Calculated properties

B3LYP run on In9AlGa2Se12 (P31m) (remark: doubtful: it includes the strain energy of another functional's geometry) finished: energy of mixing from In3GaSe4 and In3AlSe4 in the P3m1 structure = -2.056 meV/atom
DFT (r2SCAN) run on Al4P3As(010) slab (Cm), 7.9 Å film finished: surface energy = 1.0 J/m2